{"compound": "MnNiCu2", "space_group": "I-4m2, tetragonal", "system": "neutral Cu antisite on the Ni site, 32-atom supercell", "method": "PBEsol", "mean outward NN displacement Δr around the defect [Å]": 0.012, "maximum displacement of a host atom from its unrelaxed position [Å]": 0.031}
{"compound": "Pb2TiSnO6", "space_group": "P4/mmm, tetragonal", "method": "SevenNet-l3i5+D3(BJ) (machine-learned potential)", "elastic tensor component C44 [GPa]": 84.05, "max. Γ phonon freq. (computed cell) [cm^-1]": 759.7, "polycrystalline Poisson's ratio ν (Hill average)": 0.277, "longitudinal wave velocity of the polycrystalline aggregate [km/s]": 5.666, "polycrystalline shear wave velocity [km/s]": 3.145, "ΘD (elastic) [K]": 443.0}